When Au4InSb3O8 (R-3m) is calculated with GGA-PBEsol (remark: doubtful: the cell and its end members may not have kept one structure), the energy of mixing from AuInO2 and AuSbO2 in the R-3m structure is -12.53 meV/atom.
When CrMnV₃ (Cmcm, No. 63) is calculated with r²SCAN, the volume is 12.1 Å³ per atom.
When the (112̄0) facet of CCuNb₂ (P6₃/mmc, No. 194) (6.2 Å thick layer) is calculated with N12, the density of states within about 0.2 eV of the Fermi level is 0.774 states/eV per atom.
When a (110)-cut slab of AgInPtSc (~12 Å thick, outermost Ag replaced by Hg) is calculated with GGA-PBEsol, the mean distance to the nearest neighbour is 2.762 Å, the height between the outermost atoms is 10.72 Å and the distance from a replaced site to the nearest atom of the rest of the film is 2.934 Å.
When neutral As_P (site 3 of 3) in Al₃AsGa₃P₅ (P2, No. 3) (calculated in a cell of 24 atoms) is calculated with HISS, the calculated widest gap near the Fermi level is 2.353 eV and the calculated gap between filled and empty levels is 2.353 eV.
When the (101) facet of Ni₅Ru₄V₄ (I4/m, No. 87) (10.4 Å thick layer) is calculated with r²SCAN, the work function is 4.27 eV.
We ran HISS on a (100)-cut slab of Ba₂Cu₂O₃ (roughly 13 angstroms thick, using the ordered phase's crystallographic axes) and found that its calculated smallest direct gap is 3.876 eV.
We ran r2SCAN+rVV10 on neutral Liᵢ in BiCrF₆ (R3̄, No. 148) (calculated in a cell of 32 atoms) and found that its net spin moment of the cell is 13 μB and its largest spin moment on one atom is 2.791 μB.
We ran r²SCAN on the (0001) facet of Au₂Pt₇ (P3̄1m, No. 162) (6.9 Å thick layer) and found that its surface energy is 1.63 J/m².
When C₂N₂S₄Sc₃Y₅ (Cm, No. 8) is calculated with r2SCAN+D3(BJ), the volume is 16.8 Å³ per atom.
When Co_Ge in orthorhombic GeMgN₂ (Pna2₁, No. 33) (1 out of 8) is calculated with HSE, the substitution energy is 3.03 eV.
We ran HSE on the (001) facet of BaNiSb (P2₁3, No. 198) (10.2 Å thick layer) and found that its work function is 3.15 eV.
We ran PET-OMAD-S (machine-learned potential) on neutral V_Se (site 1 of 3) in Mo₂Se₃Te (P3m1, No. 156) (24-atom supercell, referenced to the pure elements) (remark: doubtful: it includes the strain energy of another functional's geometry) and found that its formation energy is 3.21 eV.
We ran r²SCAN on As₄Hf₃Ti₄Zr (Amm2, No. 38) and found that its mean distance from Hf to its 5 nearest neighbours is 2.764 Å.
We ran HSE on Ga_Ge in Ge₃Nb₂Zr₃ (P6₃/mcm, No. 193) (1 out of 12) and found that its density of states within about 0.4 eV of the Fermi level is 0.431 states/eV per atom.
We ran GGA-PBEsol on neutral V_N in N₂NbTa (P6̄2m, No. 189) (36-atom supercell, referenced to the pure elements) and found that its formation energy is 4.92 eV.
When AsBaHMg (P4/nmm, No. 129) is calculated with BEEF-vdW, the calculated band gap is 1.52 eV.
We ran GGA-PBEsol on La3PSe2 (Immm) and found that its formation energy is -1.93 eV per atom.
When the (100) facet of AlInMg (P4/nmm, No. 129) (6.2 Å thick layer) is calculated with LDA (remark: doubtful: it includes the strain energy of another functional's geometry), the surface energy is 0.68 J/m².
When a neutral Rh-on-Zn antisite in Sr2Rh3Zn (R-3m) (24-atom cell) is calculated with r²SCAN, the density of states within about 0.4 eV of the Fermi level is 0.748 states/eV per atom.
We ran r²SCAN on Sb_Pb in Cd₃PbSSe₃ (Pmm2, No. 25) (1 out of 4) and found that its substitution energy is 1.33 eV.
We ran vdW-DF on Nb_Ta in MgNi₂Ta (P4/mmm, No. 123) (1 out of 8) (remark: doubtful: it includes the strain energy of another functional's geometry) and found that its substitution energy is 0.18 eV.
When CHf₂Se (R3m, No. 160) is calculated with r2SCAN+SOC (remark: doubtful: it includes the strain energy of another functional's geometry), the formation energy is -1.31 eV per atom.
We ran HSE on Au substituting for Pd (site 1 of 4) in CoPdNi (P3m1) (25% Au) and found that its density of states within about 0.4 eV of the Fermi level is 0.339 states/eV per atom, its spin polarisation near the Fermi level is -30.61 % and its largest spin moment on one atom is 2.321 μB.
We ran r²SCAN on the (10-10) surface of La4In3 (R-3) (8.4 Å film) and found that its density of states within about 0.2 eV of the Fermi level is 0.875 states/eV per atom.
We ran PET-OMat-S (machine-learned potential) on Se substituting for Zn in wurtzite ZnO (P63mc) (1 in 18) and found that its substitution energy is 4.31 eV.
We ran GGA-PBEsol on neutral V_Mo (site 1 of 3) in CrMo₆N₈Ti (P1̄, No. 2) (calculated in a cell of 32 atoms) (remark: doubtful: it relaxed to a cell whose proportions differ from the given one's by over 8%) and found that its density of states within about 0.4 eV of the Fermi level is 0.429 states/eV per atom, its spin polarisation near the Fermi level is -2.75 %, its net spin moment of the cell is 0.842 μB and its largest spin moment on one atom is 1.263 μB.
We ran WC on the (101̄0) facet of CuIn (P6/mmm, No. 191) (15.3 Å thick layer) and found that its work function is 4.15 eV.
When As_Ge in BaGeIr (P4/nmm, No. 129) (1 out of 16) is calculated with r2SCAN+SOC (remark: doubtful: it includes the strain energy of another functional's geometry), the substitution energy is -0.43 eV.
We ran HSE on the (100) surface of CeNi2P2 (I4/mmm) (5.8 Å film) and found that its density of states within about 0.2 eV of the Fermi level is 0.355 states/eV per atom.
When Sb substituting for Se (next to 1 Cd, 1 Mg and 2 Zn) in MgCdZn2Se4 (Cm) (1 in 16) is calculated with GGA-PBEsol (remark: doubtful: it relaxed to a cell whose proportions differ from the given one's by over 8%), the substitution energy is 2.65 eV.
When neutral V_Pd (6-fold site) in Pd₅Se₈ (I4̄m2, No. 119) (Pd-rich limit, 26-atom supercell) is calculated with rev-vdW-DF2 (remark: doubtful: it includes the strain energy of another functional's geometry), the formation energy is 1.88 eV.